gas-phase abstraction Mo((CH3)3CN)2(N(CH3)2)2 + H → Mo((CH3)3CN)2(CH3NCH2)(N(CH3)2) + H2 by transition-state theory with Eckart tunneling on ωB97M-V//ωB97X-D3(BJ) (remark: not checked against measurements) -> log10 of the fraction of collisions leading to reaction at 100 °C (high-pressure limit) -4.0, log10 of the fraction of collisions leading to reaction at 200 °C (high-pressure limit) -3.7, log10 of the fraction of collisions leading to reaction at 300 °C (high-pressure limit) -3.5, log10 of the fraction of collisions leading to reaction at 400 °C (high-pressure limit) -3.3
addition reaction OsO4 + HBr → OsO3(OH)Br in the gas phase by transition-state theory with Eckart tunneling on ωB97M-V//ωB97X-D3(BJ) (remark: not checked against measurements; may be far slower at low pressure) -> log10 of the fraction of collisions leading to reaction at 100 °C (high-pressure limit) -15.3, log10 of the fraction of collisions leading to reaction at 200 °C (high-pressure limit) -12.7, log10 of the fraction of collisions leading to reaction at 300 °C (high-pressure limit) -11.0, log10 of the fraction of collisions leading to reaction at 400 °C (high-pressure limit) -9.8
bimolecular oxidative-addition reaction between IrCl(CO)2(g) and H2(g) producing IrH2Cl(CO)2(g) by transition-state theory with Eckart tunneling on ωB97M-V//ωB97X-D3(BJ) (remark: this method missed its lab check on rates; overstated, as the saddle lies below the reactants; may be far slower at low pressure) -> log10 of the fraction of collisions leading to reaction at 200 °C (high-pressure limit) -0.1, log10 of the fraction of collisions leading to reaction at 300 °C (high-pressure limit) -0.3, log10 of the fraction of collisions leading to reaction at 400 °C (high-pressure limit) -0.6
gas-phase ligand exchange Ir(EtCp)(CO)2 + AlCl3 → IrCl(CO)2 + Al(EtCp)Cl2 by transition-state theory with Eckart tunneling on ωB97M-V//ωB97X-D3(BJ) (remark: not checked against measurements; in ωB97M-V at 300 °C it's limited by the products' separation, so only an upper bound; the pair may be trapped as a complex) -> log10 of the fraction of collisions leading to reaction at 100 °C (high-pressure limit) -20.5, log10 of the fraction of collisions leading to reaction at 200 °C (high-pressure limit) -16.0, log10 of the fraction of collisions leading to reaction at 300 °C (high-pressure limit) -13.0, log10 of the fraction of collisions leading to reaction at 400 °C (high-pressure limit) -11.0
protolytic elimination of HI from Ta(NH2)I4 + NH3 to form Ta(NH2)2I3 in the gas phase by transition-state theory with Eckart tunneling on ωB97M-V//ωB97X-D3(BJ) (remark: this method missed its lab check on rates) -> log10 of the fraction of collisions leading to reaction at 100 °C (high-pressure limit) -7.3, log10 of the fraction of collisions leading to reaction at 200 °C (high-pressure limit) -6.7, log10 of the fraction of collisions leading to reaction at 300 °C (high-pressure limit) -6.3, log10 of the fraction of collisions leading to reaction at 400 °C (high-pressure limit) -5.9
the gas-phase ligand exchange Pt(CH3)3Cp + Al(CH3)3 → Pt(CH3)4 + Al(CH3)2Cp by transition-state theory with Eckart tunneling on ωB97M-V//ωB97X-D3(BJ) (remark: not checked against measurements) -> log10 of the fraction of collisions leading to reaction at 100 °C (high-pressure limit) -17.6, log10 of the fraction of collisions leading to reaction at 200 °C (high-pressure limit) -13.8, log10 of the fraction of collisions leading to reaction at 300 °C (high-pressure limit) -11.9, log10 of the fraction of collisions leading to reaction at 400 °C (high-pressure limit) -11.0
the gas-phase protolysis Rh(CH2CHCHCH2)Cp + PH3 → Rh(CH2CHCHCH2)(PH2) + CpH by transition-state theory with Eckart tunneling on ωB97M-V//ωB97X-D3(BJ) (remark: this method missed its lab check on rates) -> log10 of the fraction of collisions leading to reaction at 100 °C (high-pressure limit) -23.8, log10 of the fraction of collisions leading to reaction at 200 °C (high-pressure limit) -19.7, log10 of the fraction of collisions leading to reaction at 300 °C (high-pressure limit) -17.0, log10 of the fraction of collisions leading to reaction at 400 °C (high-pressure limit) -15.1
the gas-phase protolysis Si(OCH3)4 + N2H4 → Si(NHNH2)(OCH3)3 + CH3OH by transition-state theory with Eckart tunneling on ωB97M-V//ωB97X-D3(BJ) (remark: this method missed its lab check on rates) -> log10 of the fraction of collisions leading to reaction at 100 °C (high-pressure limit) -20.9, log10 of the fraction of collisions leading to reaction at 200 °C (high-pressure limit) -17.7, log10 of the fraction of collisions leading to reaction at 300 °C (high-pressure limit) -15.6, log10 of the fraction of collisions leading to reaction at 400 °C (high-pressure limit) -14.0